Simulation summary

[r2SCAN with HSE06 band edges] SrGaAlS4 (P4/nbm, #125), N dopant on a S site, in the growth that favours it most (remark: further charges may be stable): defect formation energy at the valence band maximum (q = +2) = 2.06 eV, defect formation energy at the valence band maximum (q = +1) = 2.78 eV, defect formation energy at the valence band maximum (q = 0) = 3.39 eV, defect formation energy at the valence band maximum (q = -1) = 4.81 eV
[HSE06] A-La2O3, vacancy on the La sublattice (remark: the host may rearrange around v_La(-1)): metastable ε(−2/−1) − Ev = 2.10 eV, metastable Ec − ε(−2/−1) = 3.21 eV
[r2SCAN] LaCo3Ga2 (P6/mmm, #191), (0001)-oriented surface, LaCo9 termination above La2Ga6: workfunction = 3.70 eV
[r2SCAN with HSE06 band edges] AgCu3O2 (R-3m, #166), native Cu interstitial: number of unpaired electrons (q = +1) = 0.00, number of unpaired electrons (q = 0) = 1
[r2SCAN] L12 ScPd3 (Pm-3m, #221), (111)-oriented surface, ScPd3 termination above ScPd3: surface energy σ = 1.64 J/m^2
[r2SCAN] Fe0.25Cr0.75 (Im-3m, #229), chemically disordered alloy (remark: One of its two starts of the spins gave no result, and may have been far lower, so its energies are only upper limits): mean abs. μ_spin in Cr spheres = 2.26 Bohr magnetons, mean abs. μ_spin in Fe spheres = 2.95 Bohr magnetons
[r2SCAN with HSE06 band edges] α-CdP2, Si dopant on a P site, site 4a at 0.12 0.44 0.35: number of unpaired electrons (q = +1) = 0.00, number of unpaired electrons (q = 0) = 1, number of unpaired electrons (q = -1) = 0.00
[r2SCAN+rVV10] BiTe2Br4 (P-1, #2), (01-1)-oriented surface, 2 Br termination above TeBr2: outward shift δz of outer Br atoms with respect to mid-slab = 0.01 Å